DFT results

1. ordered PuAs0.75P0.25 (Pm-3m), +1.5% (001) biaxial strain: HSE06 (remark: doubtful: the cells may be in different spin or electronic states, so their differences needn't come from the stated change) DOS within ~0.2 eV of EF 0.633 states/eV per atom, spin polarization near EF 94.34 %, largest on-site spin moment 4.715 μB
2. BrI (Cmcm), -2% (001) biaxial strain: revPBE0 theoretical smallest direct gap 3.202 eV
3. AlZr5C6 (C2/m): r2SCAN ⟨dNN⟩ (Al site, 6-fold coordination) 2.322 angstrom
4. Ge5SnS5Te (P3m1): BEEF-vdW ΔEf -0.24 eV atom⁻¹
5. AlKTe2 (C2/c): SevenNet-l3i5+D3(BJ) (machine-learned potential) modulus of rigidity (Hill average) 8.27 GPa, VRH Young's modulus 21.65 GPa, νH 0.309, aggregate compressional wave velocity VP 2.786 km/s, polycrystalline transverse sound velocity 1.464 km/s, Debye temperature ΘD from the average sound velocity 149.6 K
6. InLaCl6 (C2/c), same cell size and shape as YInCl6: rev-vdW-DF2 average distance from each atom to its closest neighbor 2.622 angstrom, ⟨dNN⟩ (La site, 6-fold coordination) 2.766 angstrom
7. MnBAsO (Pmc2_1), under 12 GPa: LDA theoretical band gap 0.00 eV
8. Bi2NiO6 (P4_2/mnm), ↑↓↑↓ spin stacking of (001) planes: HSE06 largest on-site spin moment 1.702 μB
9. MgHgS2 (Cm), +1% biaxial strain in the (001) plane: LDA total energy per atom referenced to zero strain 0.856 meV/atom, mean in-plane stress (negative in compression) 0.587 GPa
10. WVS2Se2 (P-3m1): HSE03 largest on-site spin moment 1.198 μB
11. W4Ta5 (P-3m1): LDA DOS within ~0.2 eV of EF 0.777 states/eV per atom
12. Ni2Au3Ba (P6/mmm): r2SCAN+rVV10 ΔEf -0.25 eV atom⁻¹